We ran MS2 on Y2ScAlO6 (P-6m2) and found that its harmonic mean of the directional hole effective masses is 1.430 m_0.
When Zn2SnGeO6 (R3) (+1.5% uniaxial strain along [0001]) is calculated with DFT (PBEsol) (remark: doubtful), the harmonic mean of the directional hole effective masses is 2.261 m_0.
We ran DFT (PBE) on NaAgO (P-42m) (remark: doubtful) and found that its harmonic mean of the directional hole effective masses is 1.092 m_0.
We ran DFT (PBE) on MgCdS2 (R3m) (+2% biaxial strain in the (0001) plane) and found that its harmonic mean of the directional hole effective masses is 0.456 m_0, its energy difference ΔE with respect to the unstrained lattice is 5.766 meV/atom and its average in-plane stress (tensile positive) is 1.918 GPa.
We ran DFT (PBE) on Cs2MnSnTe4 (Fddd) (+3.6% uniaxial strain along [010]) and found that its harmonic mean of the directional hole effective masses is 0.354 m_0, its largest atomic spin magnetic moment is 4.188 Bohr magnetons, its energy difference ΔE with respect to the unstrained lattice is 1.478 meV/atom and its σ (uniaxial, tension positive) is 0.310 GPa.
We ran DFT (PBEsol) on Ge3Hf3N8 (Pm) (remark: doubtful) and found that its harmonic mean of the directional hole effective masses is 2.380 m_0.
When Rb2SrPbBr6 (P21/c) (under uniaxial strain of -3.6% in the [100] direction) is calculated with DFT-LDA, the harmonic mean of the directional hole effective masses is 0.502 m_0.
We ran GFN1-xTB (tight binding) on ordered Ge0.125Si0.875 (R3m) and found that its harmonic mean of the directional hole effective masses is 0.284 m_0.
We ran DFT-LDA on BaHgO2 (R-3m) (under uniaxial strain of +2.4% in the [1-100] direction) (remark: doubtful) and found that its harmonic mean of the directional hole effective masses is 1.162 m_0.
When Nb2O5 (Pmmn) (+1.5% (010) biaxial strain) is calculated with DFT (r2SCAN), the harmonic mean of the directional hole effective masses is 2.123 m_0, the energy difference ΔE with respect to the unstrained lattice is 4.049 meV/atom and the average in-plane stress (tensile positive) is 3.279 GPa.
We ran DFT (PBE) on Cs2LiAlH6 (Fm-3m) and found that its harmonic mean of the directional hole effective masses is 0.784 m_0.
When Ga5AlAs6 (P3m1) (under uniaxial strain of +1.6% in the [1-100] direction) is calculated with DFT (PBE) (remark: doubtful: the gap is so narrow that the bands may be inverted), the harmonic mean of the directional hole effective masses is 0.045 m_0.
When PbSrHfSnO6 (Pmmm) (at p = 12 GPa) is calculated with DFT (PBE), the harmonic mean of the directional hole effective masses is 0.597 m_0.
When LaBi2FeO6 (R3) is calculated with DFT (PBEsol) (remark: doubtful), the harmonic mean of the directional hole effective masses is 2.034 m_0.
We ran r2SCAN+D3(BJ) on MgCdZn2O4 (Amm2) (+1.5% uniaxial strain along [010]) and found that its harmonic mean of the directional hole effective masses is 0.674 m_0, its energy difference ΔE with respect to the unstrained lattice is 0.902 meV/atom and its σ (uniaxial, tension positive) is 1.537 GPa.
When Mo4Se3Te5 (P3m1) is calculated with DFT (PBE), the harmonic mean of the directional hole effective masses is 1.917 m_0.
When Ta3VO10 (Pm) (+2% (001) biaxial strain) is calculated with DFT (PBE) (remark: doubtful), the harmonic mean of the directional hole effective masses is 2.969 m_0.
We ran DFT-LDA on ordered Mg0.2Zn0.8S0.8Se0.2 (R3m) (under uniaxial strain of +1.5% in the [1-100] direction) and found that its harmonic mean of the directional hole effective masses is 0.389 m_0, its energy difference ΔE with respect to the unstrained lattice is 1.124 meV/atom and its σ (uniaxial, tension positive) is 1.303 GPa.
We ran DFT (PBEsol) on Cs2TaNbO6 (Fm-3m) (remark: doubtful) and found that its harmonic mean of the directional hole effective masses is 0.570 m_0.
We ran DFT (PBEsol) on SnGeO4 (P2/c) (+2% biaxial strain in the (001) plane) (remark: doubtful) and found that its harmonic mean of the directional hole effective masses is 3.151 m_0.
When AlB2N3 (R32) is calculated with r2SCAN+rVV10, the harmonic mean of the directional hole effective masses is 0.924 m_0.
When ordered ZnS0.5Se0.5 (P-4m2) is calculated with GLLB-SC, the harmonic mean of the directional hole effective masses is 0.334 m_0.
When LiNbO3-type MgTiO3 (R3c) is calculated with DFT (PBE), the harmonic mean of the directional hole effective masses is 1.911 m_0, the modulus of rigidity (Hill average) is 77.03 GPa, the Hill-averaged Young's modulus is 198.4 GPa, the C11 is 298.3 GPa and the C12 is 115.9 GPa.
We ran rSCAN on a 2D sheet of BiSc3Se3Te3 and found that its harmonic mean of the directional hole effective masses is 0.406 m_0.
When ordered HfS1.5Se0.5 (P3m1) (+3% biaxial (0001) strain at constant perpendicular cell length) is calculated with PBE+D3(BJ), the harmonic mean of the directional hole effective masses is 0.387 m_0, the energy difference ΔE with respect to the unstrained lattice is 17.81 meV/atom and the average in-plane stress (tensile positive) is 4.408 GPa.
We ran DFT (r2SCAN) on Ca4Cl5F3 (P-43m) (remark: doubtful) and found that its harmonic mean of the directional hole effective masses is 1.047 m_0.
When a 2D sheet of Sn3SO6 is calculated with DFT (PBEsol), the harmonic mean of the directional hole effective masses is 1.033 m_0.
When GeSi2N4 (Cc) (-1% uniaxial strain along [001]) is calculated with DFT (PBEsol) (remark: doubtful), the harmonic mean of the directional hole effective masses is 1.264 m_0.
When KNaMg2As2 (P4mm) is calculated with TPSS (remark: doubtful), the harmonic mean of the directional hole effective masses is 0.356 m_0.
We ran DFT (r2SCAN) on HfSnS4 (Pc) and found that its harmonic mean of the directional hole effective masses is 0.616 m_0.
When Bi2IBr (Cm) (+3% shear strain between [100] and [010]) is calculated with PBE+D3, the harmonic mean of the directional hole effective masses is 0.538 m_0, the energy difference ΔE with respect to the unstrained lattice is 1.991 meV/atom and the σ_shear is 0.567 GPa.
When Na2Hf3Cl8 (R3m) (+4.5% (11-20) biaxial strain) is calculated with DFT (r2SCAN) (remark: doubtful), the harmonic mean of the directional hole effective masses is 2.063 m_0 and the energy difference ΔE with respect to the unstrained lattice is 17.74 meV/atom.